Computed values

Q: What does rev-vdW-DF2//r2SCAN+rVV10 give for the reaction Al* + 3 HCl(g) + 2 PMe3(g) → Al vacancy holding 3 H + AlCl3(PMe3)2(g) at a top Al atom (originally bonded to 3 O) on clean α-Al₂O₃(0001) (1.37 nm^2 surface supercell) (remark: not checked against measurements)?
A: The overall reaction energy per atom removed is -3.48 eV.

Q: What does r2SCAN give for Mo on Cu's site in amorphous Cu50Ta50 (mean over sites) (remark: not checked against measurements; a learned potential made the glass; only 1 site gave a value; sites were chosen for an easy hop of the host's atom)?
A: The barrier to hop into a neighbouring Cu vacancy is 1.08 eV.

Task: estimate the LDA result for w-Zn₀.₆₇Mg₀.₃₃O with 8.33% Y and 4.17% compensating vacancies on the cation sublattice (no applied stress, one quasirandom Zn₂₆Mg₁₆Y₄O₄₈ supercell, lowest-energy route found for polarity inversion of 48 f.u., path unconstrained) (remark: not checked against measurements).
Answer: switching barrier 41.9 meV per formula unit

Q: What does rev-vdW-DF2 give for Al(CH3)Cp adsorbed on Al/Co-terminated CoAl(110) (remark: this method missed its lab check)?
A: The formation energy (against Al(s), CH4(g) and H2(g)) is 3.59 eV.

Task: estimate the r2SCAN+rVV10 result for one NH3 molecule in hydrogenated amorphous silicon nitride (SiN:H) with 20% H (modelled as Si44N62H26) (at one cell's lowest site, centred 2.23 Å from the nearest atom of the undisturbed glass, closest contact N to H 2.13 Å) (remark: not checked against measurements; the glass is a bond-switching model; for the intact gas, which may also react with the glass).
Answer: solution energy (from the free gas, negative if bound) -0.82 eV and zero-point correction to the solution energy 0.07 eV

Task: estimate the HSE06 ΔSCF result for an added Cl atom (bonded to 1 Si at 2.03 Å; 2.7 Å into the amorphous SiO2 from the interface) at a Si dangling bond (backed by three O) with added Cl (charge 0; 2.9 Å into the amorphous SiO2 from the interface) in a stack of SiO₂ on (001) silicon (remark: atoms' shifts narrowly missed their lab check; one small model of the interface).
Answer: core-level Cl 2p3/2 binding energy (from the valence band maximum of Si, calibrated to one measured line) 199.76 eV

Q: What does DD-PBE0 on HSE06 geometries give for a Feᵢ center in β-Si₃N₄ (charge +1, spin 3/2, about S6 symmetry, nucleus: Si with 4 N at 1.72 to 1.75 Å, 2.8 Å from the atom with the most spin, mean of 6 alike)?
A: The net spin on the atom (in its Voronoi cell) is -0.006 electrons.

Q: What does ωB97M-V//ωB97X-D3(BJ) give for the gas-phase dissociation AlHF2⁺ → AlHF + F⁺ (remark: not checked against measurements)?
A: The dissociation energy at 0 K is 12.26 eV.

Task: estimate the r2SCAN+rVV10 result for AlMe3 adsorbed on bare W(110) (coverage 0.88 per nm², intact) (remark: at best metastable, as a reacted form is lower in r2SCAN+rVV10).
Answer: net Bader charge on the adsorbate 0.02 e and work function change on adsorption -0.80 eV

Q: What does harmonic transition-state theory on r2SCAN+rVV10//rev-vdW-DF2 give for the reaction CH3CHCH2* → CH3CCH2* + H* on Al-terminated RuAl(100) (remark: the same calculation in rev-vdW-DF2 missed its lab check on barriers)?
A: The log10 of the forward rate constant in s⁻¹ (200 °C) is 4.4, the log10 of the forward rate constant in s⁻¹ (300 °C) is 5.8, the log10 of the forward rate constant in s⁻¹ (400 °C) is 6.8, the log10 of the backward rate constant in s⁻¹ (300 °C, per site at unit coverages) is 8.7 and the log10 of the reaction probability per collision from the gas (300 °C) is -5.3.

Task: estimate the r2SCAN result for a P_N center in Al₇ScN₈ in Cm (alloy with ordered site occupancy, 2a crystallographic site with 4 adjacent aluminum atoms, 1.94 Å away on average).
Answer: distance from the P atom to its nearest neighbour, N (charge +6) 1.68 Å, displacement of the P atom from the lattice site (charge +6) 1.60 Å, distance from the P atom to its nearest neighbour, Al (charge +1) 2.25 Å and displacement of the P atom from the lattice site (charge +1) 0.07 Å

Task: estimate the transition-state theory on r2SCAN+rVV10 result for the reaction Ge2H6(g) + Cl* → GeH3* + GeH3Cl(g) (exchange with a surface group; the two bonds swap partners) at a surface Si atom that is rebonded to a step on Cl/Si(001)-(2×1) with rebonded SB-type steps (periodic surface cell, 4.73 nm²) (remark: not checked against measurements).
Answer: log10 of the rate constant of crossing the barrier in s⁻¹ (from the adsorbed state, 800 °C) 1.6

Task: estimate the r2SCAN result for H interstitial in amorphous In-Ga-Zn-O (In:Ga:Zn = 4:2:3) (q = -1, d(H–In) = 1.78 Å, d(H–Zn) = 1.82 Å, d_min(H···O) = 2.38 Å) (remark: a learned potential made the glass; this method's wavenumbers just missed their lab check).
Answer: highest harmonic wavenumber of H 1661 cm-1 and Bader charge of H -0.43 e

Task: estimate the RPBE//rev-vdW-DF2 result for scission of surface-bound Al(CH₃)Cl into surface-bound AlCl and CH₃ on Rh(111).
Answer: activation barrier from the adsorbed reactant 0.20 eV

Task: estimate the r2SCAN-D4//ωB97X-D3(BJ) result for the electron-attachment-induced cleavage of vapor-phase SnF₄(C₂H₄) into neutral SnF₃(C₂H₄) and the atomic fluorine anion (remark: not checked against measurements).
Answer: thermochemical threshold energy at 0 K 1.13 eV

Q: What does r2SCAN+rVV10 give for ZrO₂:Ce (Pca2₁, Ce on 6.25% of cation sites) ((001) film, equibiaxial strain +1%, one SQS realization, cell contents Zr₃₀Ce₂O₆₄)?
A: The mean Born effective charge of Ce is 5.53 e, the mean Born effective charge of Zr is 5.40 e and the mean Born effective charge of O is -2.71 e.

Q: What does PBE0-D3(BJ)//ωB97X-D3(BJ) give for the gas-phase dissociation MoHF5 → MoF5 + H (remark: not checked against measurements)?
A: The bond dissociation energy at 0 K is 1.08 eV.

Q: What does optB88-vdW//rev-vdW-DF2 give for the TiSi₂(131) surface step CH₂N(ad) → CH₂(ad) + N(ad) (Strukturbericht C54, Si/Ti-terminated, cell edges a < b < c) (remark: the same calculation in rev-vdW-DF2 missed its lab check)?
A: The activation barrier from the adsorbed reactant is 1.38 eV.

Task: estimate the r2SCAN+rVV10 result for one Mo atom on a free-standing trigonal-prismatic (1H) WSe₂ monolayer with two adjacent Se top-bottom pairs missing (adsorbed state, relaxed).
Answer: Bader charge of Mo 0.30 e, Hirshfeld moment of Mo 0.00 μB, net spin moment 0 μB, shortest Mo-W distance 2.46 Å and shortest Mo-Se distance 2.71 Å

Task: estimate the HSE06 result for a Zn_Sr center in tausonite (TiSrO₃) (remark: the carriers may be the host's own; a charge may not be stable; the host's gap is unsure).
Answer: transition level above valence band (+2/0) 0.82 eV and transition level below conduction band (+2/0) 2.51 eV

Task: estimate the HSE06 result for a Kᵢ center in ZrO₂ in Pca2₁.
Answer: distance from the K atom to its nearest neighbour, O (charge +1) 2.29 Å and distance from the K atom to its nearest neighbour, O (charge 0) 2.29 Å

Q: What does BEEF-vdW on rev-vdW-DF2 geometries give for an ordered monolayer of the alcohol C8H18O (R-OH → RO* + ½ H2, R = octyl) on pristine (0001) facet of Co (3.81 molecules/nm², 1 per cell) (remark: not checked against measurements; uncertain by about 0.2 μB)?
A: The change in the ferromagnetic slab's spin moment on coating is 0.1 μB per molecule.

Task: estimate the r2SCAN on r2SCAN+rVV10 geometries result for MoSe₂ (2H polytype, P63/mmc) containing 5.0×10²⁰ Re atoms per cm³ on 3.12% of its Mo lattice sites (bulk layered compound, periodic impurities in the neutral charge state, lattice vectors from r2SCAN+rVV10 before doping, SOC off) (remark: not checked against measurements).
Answer: magnetic moment per dopant 0.20 μB, magnetic moment on Re 0.07 μB and magnetic moment on Re's neighbors 0.01 μB

Task: estimate the ωB97X-D3(BJ) result for the product complex of the gas-phase silylation Ni(acac)2 + SiH4 → Ni(SiH3)(acac) + Hacac (triplet; Hacac: acetylacetone (enol), acac: acetylacetonate).
Answer: H-O distance (bond that the reaction forms) 1.00 Å and H-O Mayer bond order (bond that the reaction forms) 0.90

Task: estimate the PBEsol result for the band of the symmetric N-C stretch of CH3 bonded to N (mixed with the rock of CH3 bonded to N; 3 modes per cell) at the reacting site after the step Si-H* + Hf(NMe2)4 → Si-Hf(NMe2)3* + HNMe2 on H-terminated Si₀.₅Ge₀.₅(100)-(2×1) (one H per dimer atom) (supercell cross-section 1.2 nm²) (remark: one random arrangement of the alloy; the product may have lower forms).
Answer: mean length of the stretching bonds 1.446 Å

Task: estimate the HSE06 (partly with r2SCAN force constants) + T-matrix result for Zn on Al's site in AlSb in F-43m (charge -1) (remark: not checked against measurements; the defect's scattering is probably a little low; a weak resonance can come from the cell's size).
Answer: resonant phonon-scattering frequency 1.6 THz

Q: What does r2SCAN+rVV10 give for SiMeCl3 adsorbed on bare cubic TaN(100), distorted (coverage 0.65 per nm², intact) (remark: this method missed its lab check; the thin slab distorts; the surface is metastable, as it has a lower form; at best metastable, as a reacted form is lower in r2SCAN+rVV10)?
A: The adsorption energy (negative if bound) is -2.79 eV.

Task: estimate the optB88-vdW//rev-vdW-DF2 result for cyclo[CH₂CH₂CH₂CH₂CHCH]* → cyclo[CH₂CH₂CH₂CHCHCH]* + H* on the Al-terminated (110) surface of Al₃Ti (remark: not checked against measurements).
Answer: reaction energy (each species adsorbed separately) 0.17 eV

Task: estimate the LDA result for monoclinic (P21/c) ZrO2 with La on 12.5% of the cation sites and compensating vacancies on 3.12% of the O sites, with the dopants filling adjacent cation planes in turn, normal to the polar phase's b axis (stress-free, Zr28La4O62 cell) (remark: not checked against measurements).
Answer: mean optical permittivity 5.23

Task: estimate the PBEsol + Boltzmann transport with a constant mean free path result for Ru₅Ta₃B₂ in P4/mbm (structure optimized with r2SCAN) (remark: not checked against measurements).
Answer: transverse orbital magnetoresistance Δρ/ρ (averaged over three axes, with field times mean free path at 100 T nm) 0.27 %, transverse orbital magnetoresistance Δρ/ρ (averaged over three axes, with field times mean free path at 1000 T nm) 15 %, longitudinal orbital magnetoresistance Δρ/ρ (averaged over three axes, with field times mean free path at 100 T nm) 0.33 % and longitudinal orbital magnetoresistance Δρ/ρ (averaged over three axes, with field times mean free path at 1000 T nm) 26 %

Q: What does r2SCAN+rVV10 give for the reaction Si-C + HF → Si-F + H-C of one molecule with one Si-C bond in amorphous SiCN:H with a hydrogen content of 39 at.% (simulation cell Si₃₆N₂₂C₂₈H₅₄) (one 1.87 Å bond, chosen for its low-lying saddle point, between the attacked Si (bonded to 4 C) and the leaving C (bonded to 1 H and 3 Si, at 85°, 104° and 123° to the bond)) (remark: this method missed its lab check on reaction energies; the glass is a bond-switching model)?
A: The free energy of reaction (each gas at 1 bar, 25 °C) is -1.07 eV, the free energy of reaction (each gas at 1 bar, 400 °C) is -0.48 eV and the free energy of reaction (each gas at 1 bar, 900 °C) is 0.30 eV.

Q: What does LDA give for wurtzite GaN co-doped with Mg on 4.17% of cation sites and O on 4.17% of anion sites (no applied stress, one quasirandom Ga₄₆Mg₂N₄₆O₂ supercell, lowest-energy route found for polarity inversion of 48 f.u., path unconstrained) (remark: not checked against measurements)?
A: The switching barrier is 114.0 meV per formula unit.